Relaxed structures from a DFT study of SiCl4 adsorbed on Si-terminated CoSi2(111) precovered with 1.3 iPr-amd per nm²

They can include metastable forms and reference structures, such as a clean host or a free molecule. Learned potentials proposed many of the starting structures, and made any amorphous part.

A slab (C16Cl4Co48H34N4Si97), relaxed in rev-vdW-DF2 with the first 72 atoms held:
203
Lattice="13.1029 0 0 -6.5515 11.3475 0 0 0 30" pbc="T T F"
Si 4.368 0 6
Si 10.919 0 6
Si 1.092 1.891 6
Si 7.643 1.891 6
Si -2.184 3.783 6
Si 4.368 3.783 6
Si 1.092 5.674 6
Si 7.643 5.674 6
Si -2.184 7.565 6
Si 4.368 7.565 6
Si -5.46 9.456 6
Si 1.092 9.456 6
Co 2.184 0 6.772
Co 8.735 0 6.772
Co -1.092 1.891 6.772
Co 5.46 1.891 6.772
Co 2.184 3.783 6.772
Co 8.735 3.783 6.772
Co -1.092 5.674 6.772
Co 5.459 5.674 6.772
Co -4.368 7.565 6.772
Co 2.184 7.565 6.772
Co -1.092 9.456 6.772
Co 5.459 9.456 6.772
Si 0 0 7.544
Si 6.551 0 7.544
Si 3.276 1.891 7.544
Si 9.827 1.891 7.544
Si 0 3.783 7.544
Si 6.551 3.783 7.544
Si -3.276 5.674 7.544
Si 3.276 5.674 7.544
Si 0 7.565 7.544
Si 6.551 7.565 7.544
Si -3.276 9.456 7.544
Si 3.276 9.456 7.544
Si 2.184 0 9.088
Si 8.735 0 9.088
Si -1.092 1.891 9.088
Si 5.46 1.891 9.088
Si 2.184 3.783 9.088
Si 8.735 3.783 9.088
Si -1.092 5.674 9.088
Si 5.459 5.674 9.088
Si -4.368 7.565 9.088
Si 2.184 7.565 9.088
Si -1.092 9.456 9.088
Si 5.459 9.456 9.088
Co 0 0 9.861
Co 6.551 0 9.861
Co 3.276 1.891 9.861
Co 9.827 1.891 9.861
Co 0 3.783 9.861
Co 6.551 3.783 9.861
Co -3.276 5.674 9.861
Co 3.276 5.674 9.861
Co 0 7.565 9.861
Co 6.551 7.565 9.861
Co -3.276 9.456 9.861
Co 3.276 9.456 9.861
Si 4.368 0 10.633
Si 10.919 0 10.633
Si 1.092 1.891 10.633
Si 7.643 1.891 10.633
Si -2.184 3.783 10.633
Si 4.368 3.783 10.633
Si 1.092 5.674 10.633
Si 7.643 5.674 10.633
Si -2.184 7.565 10.633
Si 4.368 7.565 10.633
Si -5.46 9.456 10.633
Si 1.092 9.456 10.633
Si -0.004 0.011 12.178
Si 3.262 1.912 12.188
Si 9.831 1.894 12.185
Si -0.009 3.782 12.182
Si 6.541 3.79 12.177
Si 3.281 5.681 12.181
Si 9.814 5.659 12.191
Si 0.003 7.564 12.181
Si 6.547 7.559 12.183
Si -3.273 9.447 12.179
Si 3.295 9.462 12.189
Si 0.004 11.34 12.18
Co 4.365 -0.001 12.919
Co 7.641 1.895 12.918
Co 1.096 5.672 12.923
Co -2.18 7.55 12.928
Co 1.104 9.449 12.932
Co 7.639 9.46 12.917
Co 10.929 0.02 12.957
Co 1.068 1.905 12.973
Co 4.366 3.81 12.969
Co 10.917 3.772 12.958
Co 7.624 5.673 12.956
Co 4.378 7.564 12.956
Si 2.18 0.009 13.667
Si 5.451 1.897 13.659
Si 2.181 3.791 13.726
Si 8.721 3.779 13.716
Si -1.089 5.66 13.716
Si -4.363 7.561 13.689
Si 2.195 7.558 13.72
Si -1.088 9.446 13.698
Si 5.468 9.47 13.717
Si 2.186 11.344 13.695
Si 12.002 1.898 13.796
Si 5.46 5.685 13.792
Si 7.627 1.864 15.211
Si 1.081 5.69 15.207
Si -2.152 7.535 15.237
Si 1.099 9.412 15.243
Si -5.429 9.456 15.209
Si -2.169 11.313 15.221
Si 10.921 0.015 15.272
Si 1.057 1.893 15.288
Si 4.377 3.812 15.285
Si 10.901 3.78 15.267
Si 7.627 5.675 15.271
Si 4.372 7.577 15.264
Co 5.463 1.869 15.931
Co -4.356 11.329 15.943
Co 2.181 3.782 16.045
Co 8.694 3.773 16.023
Co -1.08 5.63 16.034
Co 2.211 7.529 16.04
Co -4.331 7.554 15.987
Co -1.077 9.423 16.006
Co 5.482 9.483 16.023
Co 2.17 11.309 15.995
Co 11.963 1.899 16.188
Co 5.471 5.718 16.182
Si 3.285 1.871 16.598
Si 9.705 1.862 16.614
Si 6.638 7.654 16.602
Si -0.009 11.329 16.644
Si 6.535 3.767 16.712
Si 9.822 5.665 16.679
Si 0.016 7.531 16.694
Si -3.256 9.45 16.651
Si 3.282 9.454 16.685
Si -6.539 11.346 16.721
Si 0.063 3.825 16.757
Si 3.209 5.637 16.764
N -0.605 2.627 18.079
N 4.597 5.634 18.091
H 10.678 3.596 18.249
H 4.656 7.696 18.208
N 0.399 0.538 18.493
N 5.89 3.71 18.488
H 7.307 2.255 18.686
H -5.624 9.924 18.724
C 0.276 1.801 18.824
C 4.897 4.483 18.855
H 4.89 1.261 19.017
C -1.689 3.216 18.977
C 4.627 6.888 18.957
H -3.509 11.343 19.075
H 10.483 1.249 19.193
H 6.8 6.727 19.152
C 6.524 2.666 19.35
H -0.654 5.123 19.289
H 2.462 6.937 19.281
C -5.601 10.814 19.38
C 5.647 1.486 19.78
C 10.749 2.123 19.808
H 1.04 3.508 19.85
C -1.294 4.419 19.843
C 5.917 6.955 19.771
C 3.393 7.172 19.82
H 6.29 0.599 19.864
H 2.103 2.089 19.865
C 1.062 2.419 19.939
H 3.046 4.591 19.897
Cl -0.297 8.925 19.915
C -4.158 10.957 19.872
H 3.376 8.255 20.022
C 4.057 4.205 20.066
H -2.218 4.966 20.093
H -3.79 9.953 20.135
H 5.51 10.371 20.149
H 7.921 4.114 20.189
H 6.034 7.971 20.166
H 9.826 2.521 20.25
H 4 3.132 20.259
C 7.225 3.334 20.534
C 6.521 10.578 20.53
H 11.394 1.787 20.636
H 5.907 6.266 20.63
H 2.484 0.24 20.769
H 5.165 1.638 20.758
H -0.812 4.137 20.79
H 3.403 6.658 20.791
H 0.684 2.138 20.937
H 4.459 4.69 20.969
H 7.79 2.572 21.091
H 6.861 9.719 21.126
H 13.022 0.097 21.206
H 6.506 3.786 21.233
Cl 2.111 10.675 21.405
Si 0.499 9.449 21.703
Cl 1.103 7.794 22.739
Cl -0.883 10.452 22.832

A slab (C16Cl4Co48H34N4Si97), relaxed in rev-vdW-DF2 with the first 72 atoms held:
203
Lattice="13.1029 0 0 -6.5515 11.3475 0 0 0 30" pbc="T T F"
Si 4.368 0 6
Si 10.919 0 6
Si 1.092 1.891 6
Si 7.643 1.891 6
Si -2.184 3.783 6
Si 4.368 3.783 6
Si 1.092 5.674 6
Si 7.643 5.674 6
Si -2.184 7.565 6
Si 4.368 7.565 6
Si -5.46 9.456 6
Si 1.092 9.456 6
Co 2.184 0 6.772
Co 8.735 0 6.772
Co -1.092 1.891 6.772
Co 5.46 1.891 6.772
Co 2.184 3.783 6.772
Co 8.735 3.783 6.772
Co -1.092 5.674 6.772
Co 5.459 5.674 6.772
Co -4.368 7.565 6.772
Co 2.184 7.565 6.772
Co -1.092 9.456 6.772
Co 5.459 9.456 6.772
Si 0 0 7.544
Si 6.551 0 7.544
Si 3.276 1.891 7.544
Si 9.827 1.891 7.544
Si 0 3.783 7.544
Si 6.551 3.783 7.544
Si -3.276 5.674 7.544
Si 3.276 5.674 7.544
Si 0 7.565 7.544
Si 6.551 7.565 7.544
Si -3.276 9.456 7.544
Si 3.276 9.456 7.544
Si 2.184 0 9.088
Si 8.735 0 9.088
Si -1.092 1.891 9.088
Si 5.46 1.891 9.088
Si 2.184 3.783 9.088
Si 8.735 3.783 9.088
Si -1.092 5.674 9.088
Si 5.459 5.674 9.088
Si -4.368 7.565 9.088
Si 2.184 7.565 9.088
Si -1.092 9.456 9.088
Si 5.459 9.456 9.088
Co 0 0 9.861
Co 6.551 0 9.861
Co 3.276 1.891 9.861
Co 9.827 1.891 9.861
Co 0 3.783 9.861
Co 6.551 3.783 9.861
Co -3.276 5.674 9.861
Co 3.276 5.674 9.861
Co 0 7.565 9.861
Co 6.551 7.565 9.861
Co -3.276 9.456 9.861
Co 3.276 9.456 9.861
Si 4.368 0 10.633
Si 10.919 0 10.633
Si 1.092 1.891 10.633
Si 7.643 1.891 10.633
Si -2.184 3.783 10.633
Si 4.368 3.783 10.633
Si 1.092 5.674 10.633
Si 7.643 5.674 10.633
Si -2.184 7.565 10.633
Si 4.368 7.565 10.633
Si -5.46 9.456 10.633
Si 1.092 9.456 10.633
Si -0.003 0.004 12.17
Si 3.242 1.887 12.186
Si 9.829 1.898 12.176
Si 0.013 3.808 12.184
Si 6.545 3.78 12.176
Si 9.838 5.648 12.185
Si 3.271 5.679 12.171
Si 0.002 7.57 12.176
Si 6.519 7.56 12.185
Si -3.281 9.452 12.176
Si 3.29 9.483 12.185
Si 0.011 11.323 12.185
Co 7.64 1.887 12.915
Co 4.356 3.779 12.925
Co 7.643 5.672 12.92
Co -2.188 7.558 12.916
Co 7.632 9.452 12.925
Co -2.184 11.345 12.919
Co 10.936 0.042 12.971
Co 1.048 1.898 12.978
Co -2.159 3.754 12.973
Co 1.106 5.714 12.971
Co 4.325 7.572 12.975
Co 1.117 9.428 12.968
Si 8.738 0.004 13.693
Si 5.451 1.885 13.688
Si 2.181 3.792 13.677
Si 8.733 3.777 13.695
Si -1.09 5.677 13.699
Si 5.45 5.669 13.675
Si 8.727 7.558 13.69
Si -1.094 9.449 13.691
Si 5.458 9.466 13.678
Si -4.376 11.342 13.675
Si -1.088 1.898 13.84
Si 2.188 7.57 13.836
Si 7.61 1.887 15.205
Si 4.375 3.756 15.24
Si 7.645 5.66 15.225
Si -2.217 7.557 15.207
Si 7.652 9.43 15.24
Si -2.182 11.334 15.223
Si 10.964 0.05 15.285
Si 1.051 1.858 15.308
Si 10.922 3.757 15.284
Si 1.133 5.722 15.285
Si 4.332 7.534 15.303
Si 1.096 9.43 15.277
Co 2.185 3.763 15.949
Co 5.456 1.87 15.998
Co 8.734 3.773 15.996
Co -1.096 5.662 15.994
Co 5.46 5.65 15.952
Co 8.732 7.544 15.999
Co -1.091 9.445 15.991
Co 5.464 9.44 15.953
Co -4.366 11.323 15.951
Co 2.181 11.337 15.984
Co 11.999 1.89 16.409
Co 2.175 7.567 16.389
Si 3.276 1.862 16.637
Si 9.704 1.872 16.628
Si 0.069 3.857 16.604
Si -0.121 7.547 16.63
Si 6.551 7.537 16.639
Si 3.347 9.533 16.591
Si 6.544 0.002 16.662
Si 6.558 3.767 16.661
Si 3.301 5.605 16.747
Si 9.816 5.679 16.68
Si -3.265 9.439 16.656
Si 6.581 11.278 16.759
H 10.924 3.703 18.238
H 1.145 9.413 18.209
H 4.352 3.912 18.38
N 2.182 7.662 18.431
H -5.418 9.609 18.375
N -1.095 1.977 18.455
N 3.316 5.658 18.557
N -6.484 11.334 18.571
C 11.289 3.122 19.099
C 1.498 8.827 19.072
C -0.491 1.05 19.191
C 3.977 4.512 19.231
C 2.765 6.727 19.173
C -5.787 10.2 19.233
H 9.476 1.919 19.337
H 2.147 3.359 19.296
H -0.019 4.35 19.323
H 5.533 8.972 19.339
H 3.362 9.947 19.3
H -0.283 7.595 19.398
H -3.939 11.325 19.444
H 5.819 5.631 19.478
H -0.481 9.308 19.797
C 2.417 9.785 19.843
C 10.02 2.717 19.867
H 9.348 3.589 19.92
C -0.936 4.107 19.883
C 0.222 8.462 19.851
H 1.918 10.764 19.914
C 2.993 3.589 19.96
C 5.226 4.89 20.035
H -1.499 5.048 19.999
C 6.378 9.251 19.987
C -4.529 10.592 20.016
Cl 5.932 1.027 20.067
H 3.5 2.643 20.202
H 5.852 3.994 20.165
H 6.93 8.331 20.237
H -3.904 9.696 20.152
C -0.343 1.172 20.687
C 2.89 6.847 20.671
H 0.599 1.695 20.916
H 10.206 2.377 20.895
H -0.652 3.756 20.884
H 2.602 4.006 20.9
H 3.831 7.364 20.917
H 0.396 8.243 20.915
H 2.652 9.45 20.863
H 5.981 9.666 20.926
H 5.003 5.287 21.034
H -4.741 11.003 21.013
H 11.942 1.734 21.136
H 2.915 5.865 21.146
H 2.068 7.414 21.105
H 12.799 0.191 21.163
Si 5.962 0.815 22.091
Cl -1.574 10.458 22.625
Cl 7.891 0.714 22.752
Cl 5.046 2.407 22.982

A slab (C16Cl4Co48H34N4Si97), relaxed in rev-vdW-DF2 with the first 72 atoms held:
203
Lattice="13.1029 0 0 -6.5515 11.3475 0 0 0 30" pbc="T T F"
Si 4.368 0 6
Si 10.919 0 6
Si 1.092 1.891 6
Si 7.643 1.891 6
Si -2.184 3.783 6
Si 4.368 3.783 6
Si 1.092 5.674 6
Si 7.643 5.674 6
Si -2.184 7.565 6
Si 4.368 7.565 6
Si -5.46 9.456 6
Si 1.092 9.456 6
Co 2.184 0 6.772
Co 8.735 0 6.772
Co -1.092 1.891 6.772
Co 5.46 1.891 6.772
Co 2.184 3.783 6.772
Co 8.735 3.783 6.772
Co -1.092 5.674 6.772
Co 5.459 5.674 6.772
Co -4.368 7.565 6.772
Co 2.184 7.565 6.772
Co -1.092 9.456 6.772
Co 5.459 9.456 6.772
Si 0 0 7.544
Si 6.551 0 7.544
Si 3.276 1.891 7.544
Si 9.827 1.891 7.544
Si 0 3.783 7.544
Si 6.551 3.783 7.544
Si -3.276 5.674 7.544
Si 3.276 5.674 7.544
Si 0 7.565 7.544
Si 6.551 7.565 7.544
Si -3.276 9.456 7.544
Si 3.276 9.456 7.544
Si 2.184 0 9.088
Si 8.735 0 9.088
Si -1.092 1.891 9.088
Si 5.46 1.891 9.088
Si 2.184 3.783 9.088
Si 8.735 3.783 9.088
Si -1.092 5.674 9.088
Si 5.459 5.674 9.088
Si -4.368 7.565 9.088
Si 2.184 7.565 9.088
Si -1.092 9.456 9.088
Si 5.459 9.456 9.088
Co 0 0 9.861
Co 6.551 0 9.861
Co 3.276 1.891 9.861
Co 9.827 1.891 9.861
Co 0 3.783 9.861
Co 6.551 3.783 9.861
Co -3.276 5.674 9.861
Co 3.276 5.674 9.861
Co 0 7.565 9.861
Co 6.551 7.565 9.861
Co -3.276 9.456 9.861
Co 3.276 9.456 9.861
Si 4.368 0 10.633
Si 10.919 0 10.633
Si 1.092 1.891 10.633
Si 7.643 1.891 10.633
Si -2.184 3.783 10.633
Si 4.368 3.783 10.633
Si 1.092 5.674 10.633
Si 7.643 5.674 10.633
Si -2.184 7.565 10.633
Si 4.368 7.565 10.633
Si -5.46 9.456 10.633
Si 1.092 9.456 10.633
Si 6.558 0.003 12.181
Si 3.288 1.895 12.178
Si 9.841 1.896 12.187
Si 0.002 3.792 12.182
Si 6.556 3.784 12.181
Si -3.272 5.675 12.182
Si 3.267 5.698 12.191
Si -0.008 7.558 12.182
Si 6.543 7.575 12.182
Si -3.284 9.438 12.192
Si 3.281 9.459 12.182
Si 6.553 11.343 12.182
Co 1.102 1.894 12.908
Co 7.654 1.895 12.931
Co -2.175 3.796 12.948
Co 4.371 3.794 12.926
Co 7.645 5.683 12.924
Co 1.095 9.45 12.923
Co -2.179 11.344 12.923
Co 4.377 11.341 12.947
Co 1.075 5.68 12.959
Co -2.185 7.545 12.974
Co 4.368 7.591 12.976
Co 7.626 9.456 12.958
Si -1.08 1.895 13.691
Si 5.467 1.894 13.702
Si 2.19 3.792 13.692
Si 8.74 3.792 13.708
Si 5.456 5.686 13.689
Si 2.172 7.568 13.729
Si 8.722 7.566 13.727
Si -1.095 9.449 13.682
Si -4.361 11.344 13.689
Si 2.189 11.345 13.706
Si -1.09 5.671 13.792
Si 5.461 9.465 13.79
Si 4.393 0.007 15.23
Si 10.906 0.004 15.247
Si 1.138 1.893 15.19
Si 7.647 1.895 15.239
Si 4.393 3.784 15.233
Si 10.908 3.786 15.249
Si 7.612 5.673 15.22
Si 1.061 9.462 15.219
Si 1.074 5.677 15.28
Si -2.186 7.531 15.294
Si 4.365 7.603 15.294
Si 7.623 9.458 15.28
Co 2.22 0.004 15.989
Co -1.083 1.893 15.982
Co 5.472 1.895 16.012
Co 2.22 3.781 15.991
Co 8.739 3.804 16.02
Co 5.458 5.686 15.975
Co 2.16 7.575 16.044
Co 8.712 7.558 16.041
Co -1.095 9.449 15.965
Co 2.187 11.331 16.016
Co -1.091 5.621 16.179
Co 5.457 9.516 16.175
Si 0.09 0.09 16.606
Si 9.816 1.893 16.638
Si 0.09 3.698 16.604
Si 3.29 1.893 16.692
Si 6.553 3.792 16.669
Si 3.273 5.676 16.66
Si 9.737 5.7 16.735
Si -0.002 7.556 16.748
Si 6.551 7.585 16.748
Si 3.182 9.436 16.732
Si -3.279 9.458 16.651
Si 0.002 11.345 16.663
N -2.017 5.683 18.061
N 4.527 9.456 18.06
H 11.103 0.172 18.195
H -1.976 3.62 18.203
N -0.686 7.567 18.524
N 5.879 7.59 18.529
C -1.749 6.856 18.815
C 4.808 8.29 18.818
C -1.996 4.438 18.943
H 7.377 6.252 18.868
H 0.786 8.938 18.853
C 4.532 10.704 18.938
H 5.159 4.978 19.098
H -1.455 10.175 19.06
H 8.94 4.365 19.243
H 0.167 4.614 19.168
H 6.693 10.543 19.177
H 2.363 10.76 19.223
C 6.531 6.634 19.471
C -0.055 8.547 19.458
H 3.557 6.819 19.704
H -3.027 8.313 19.682
C 9.867 4.193 19.811
C -0.72 4.368 19.773
H -3.629 6.653 19.785
H 2.921 8.468 19.778
C 5.802 10.79 19.775
C 3.285 10.942 19.797
C 5.728 5.419 19.929
C -2.734 7.269 19.863
C 3.828 7.872 19.869
C -0.882 9.753 19.898
H 12.476 0.473 20.145
H 9.826 0.66 20.08
H 9.869 3.128 20.098
Cl 5.496 1.932 20.248
H -0.588 3.343 20.152
H -0.183 10.528 20.246
H 6.441 4.661 20.284
H 1.141 6.946 20.34
H 7.705 8.265 20.328
Cl 2.596 0.305 20.442
Cl 2.64 3.618 20.608
H -0.755 5.047 20.64
H 5.766 10.12 20.649
H 9.862 4.782 20.74
C 7.097 7.413 20.662
C 0.522 7.795 20.66
H -1.562 9.526 20.73
H 3.278 10.355 20.727
H 5.047 5.645 20.761
H -2.339 7.197 20.889
H 4.218 7.968 20.896
Si 3.651 1.917 21.092
H 7.723 6.746 21.272
H -0.274 7.416 21.318
H 6.295 7.792 21.311
H 1.14 8.481 21.258
Cl 3.839 1.814 23.127

A slab (C16Cl4Co48H34N4Si97), relaxed in rev-vdW-DF2 with the first 72 atoms held:
203
Lattice="13.1029 0 0 -6.5515 11.3475 0 0 0 30" pbc="T T F"
Si 4.368 0 6
Si 10.919 0 6
Si 1.092 1.891 6
Si 7.643 1.891 6
Si -2.184 3.783 6
Si 4.368 3.783 6
Si 1.092 5.674 6
Si 7.643 5.674 6
Si -2.184 7.565 6
Si 4.368 7.565 6
Si -5.46 9.456 6
Si 1.092 9.456 6
Co 2.184 0 6.772
Co 8.735 0 6.772
Co -1.092 1.891 6.772
Co 5.46 1.891 6.772
Co 2.184 3.783 6.772
Co 8.735 3.783 6.772
Co -1.092 5.674 6.772
Co 5.459 5.674 6.772
Co -4.368 7.565 6.772
Co 2.184 7.565 6.772
Co -1.092 9.456 6.772
Co 5.459 9.456 6.772
Si 0 0 7.544
Si 6.551 0 7.544
Si 3.276 1.891 7.544
Si 9.827 1.891 7.544
Si 0 3.783 7.544
Si 6.551 3.783 7.544
Si -3.276 5.674 7.544
Si 3.276 5.674 7.544
Si 0 7.565 7.544
Si 6.551 7.565 7.544
Si -3.276 9.456 7.544
Si 3.276 9.456 7.544
Si 2.184 0 9.088
Si 8.735 0 9.088
Si -1.092 1.891 9.088
Si 5.46 1.891 9.088
Si 2.184 3.783 9.088
Si 8.735 3.783 9.088
Si -1.092 5.674 9.088
Si 5.459 5.674 9.088
Si -4.368 7.565 9.088
Si 2.184 7.565 9.088
Si -1.092 9.456 9.088
Si 5.459 9.456 9.088
Co 0 0 9.861
Co 6.551 0 9.861
Co 3.276 1.891 9.861
Co 9.827 1.891 9.861
Co 0 3.783 9.861
Co 6.551 3.783 9.861
Co -3.276 5.674 9.861
Co 3.276 5.674 9.861
Co 0 7.565 9.861
Co 6.551 7.565 9.861
Co -3.276 9.456 9.861
Co 3.276 9.456 9.861
Si 4.368 0 10.633
Si 10.919 0 10.633
Si 1.092 1.891 10.633
Si 7.643 1.891 10.633
Si -2.184 3.783 10.633
Si 4.368 3.783 10.633
Si 1.092 5.674 10.633
Si 7.643 5.674 10.633
Si -2.184 7.565 10.633
Si 4.368 7.565 10.633
Si -5.46 9.456 10.633
Si 1.092 9.456 10.633
Si 13.099 0.004 12.17
Si 3.241 1.887 12.185
Si 9.829 1.897 12.176
Si 0.013 3.809 12.184
Si 6.545 3.78 12.176
Si 9.838 5.648 12.185
Si 3.271 5.679 12.171
Si 0.002 7.571 12.176
Si 6.518 7.56 12.185
Si -3.282 9.452 12.176
Si 3.29 9.483 12.185
Si 0.011 11.323 12.185
Co 7.64 1.887 12.916
Co 4.356 3.779 12.925
Co 7.643 5.672 12.92
Co -2.188 7.558 12.916
Co 7.632 9.452 12.925
Co -2.184 11.345 12.918
Co 10.936 0.042 12.971
Co 1.047 1.898 12.977
Co -2.159 3.753 12.973
Co 1.106 5.715 12.971
Co 4.325 7.572 12.976
Co 1.117 9.428 12.969
Si 8.738 0.004 13.694
Si 5.451 1.885 13.688
Si 2.181 3.792 13.675
Si 8.733 3.776 13.695
Si -1.09 5.677 13.698
Si 5.451 5.669 13.674
Si 8.727 7.558 13.689
Si -1.094 9.449 13.691
Si 5.458 9.466 13.68
Si -4.377 11.342 13.674
Si -1.089 1.897 13.84
Si 2.188 7.571 13.837
Si 7.61 1.887 15.206
Si 4.375 3.756 15.24
Si 7.646 5.66 15.225
Si -2.217 7.557 15.206
Si 7.651 9.43 15.24
Si -2.182 11.334 15.222
Si 10.963 0.05 15.286
Si 1.051 1.858 15.308
Si 10.922 3.757 15.284
Si 1.133 5.722 15.284
Si 4.331 7.535 15.305
Si 1.097 9.431 15.278
Co 2.184 3.764 15.947
Co -4.366 11.323 15.949
Co 5.456 1.87 15.997
Co 8.734 3.773 15.996
Co -1.096 5.662 15.992
Co 5.46 5.651 15.95
Co 8.732 7.544 15.999
Co -1.091 9.446 15.99
Co 5.464 9.441 15.955
Co 2.181 11.337 15.986
Co 12 1.889 16.409
Co 2.174 7.567 16.394
Si 3.275 1.862 16.634
Si 9.704 1.873 16.63
Si 0.069 3.857 16.602
Si -0.121 7.548 16.626
Si 6.551 7.537 16.639
Si 3.346 9.534 16.598
Si 6.544 0.002 16.664
Si 6.559 3.767 16.66
Si 3.3 5.606 16.744
Si 9.817 5.679 16.68
Si -3.265 9.439 16.655
Si 6.582 11.278 16.76
H 10.925 3.701 18.238
H 1.128 9.4 18.229
H 4.344 3.902 18.365
N 2.189 7.66 18.437
H -5.416 9.608 18.375
N -1.086 1.981 18.454
N 3.327 5.657 18.552
N -6.475 11.338 18.571
C 11.296 3.124 19.099
C 1.491 8.812 19.086
C -0.477 1.057 19.191
C 3.975 4.499 19.219
C 2.783 6.727 19.174
C -5.78 10.203 19.233
H 9.481 1.923 19.334
H 2.127 3.374 19.276
H -0.02 4.365 19.315
H -0.32 7.614 19.322
H 5.533 8.987 19.347
H 3.336 9.96 19.317
H -3.928 11.322 19.436
H 5.82 5.611 19.505
C 10.032 2.713 19.871
C 2.978 3.586 19.94
H 9.363 3.585 19.94
C -0.933 4.116 19.879
C 0.221 8.413 19.854
H -0.452 9.282 19.906
C 2.397 9.78 19.864
H 1.882 10.749 19.943
C 5.227 4.848 20.032
H -1.502 5.053 19.997
C 6.381 9.261 19.992
C -4.518 10.592 20.012
Cl 5.853 0.933 20.085
H 5.853 3.948 20.122
H -3.895 9.693 20.146
H 3.469 2.63 20.174
H 6.929 8.338 20.241
C -0.317 1.185 20.685
C 2.938 6.846 20.669
H 0.63 1.704 20.903
H 10.225 2.358 20.894
H -0.642 3.768 20.879
H 2.595 4.003 20.885
H 3.902 7.33 20.893
H 0.406 8.072 20.883
H 2.644 9.443 20.88
H 5.99 9.68 20.93
H 5.006 5.204 21.048
H -4.725 11.005 21.008
H 11.976 1.754 21.138
H 2.938 5.865 21.147
H 2.146 7.443 21.119
H 12.824 0.205 21.165
Si 5.993 1.062 22.111
Cl 7.278 2.564 22.614
Cl 4.156 1.454 22.915
Cl 0.135 10.657 22.892
